First-principles data

Within derived from HSE06, and from the study of doping limits (r²SCAN+rVV10, against HSE06's band edges), NaMg2InTe4 (I-42m) is found to have an energy span from the hole-doping limit to the electron-doping limit of 0.84 eV.